Simulation summary

| Crystal | Case | Method | Remark | Ga 2p XPS binding energy shift vs. the mean over Ga atoms in the defect-free film [eV] |
|---|---|---|---|---|
| amorphous InGaZnO4 quenched at 270 K/ps | Ga atom (neighbours O at 1.84, 1.86 and 1.87 Å; H at 1.59 Å; nearest metal Zn at 2.93 Å; 1.59 Å from the defect) at an O vacancy holding one H (charge -1; as H on metal; the missing O was bonded to 2 In, 1 Ga and 1 Zn; nearest metals Ga at 1.8 Å, Zn at 1.9 Å, In at 2.3 Å, In at 3.5 Å and In at 3.6 Å) | HSE06 ΔSCF on r2SCAN geometries | not checked against measurements; a learned potential made the glass; metals trap two of the electrons, and in HSE06 such forms are almost never as stable as charge +1; includes a lasting rearrangement of the glass; without the cell's charged background, about 0.2 eV higher per unit of positive charge | -0.18 |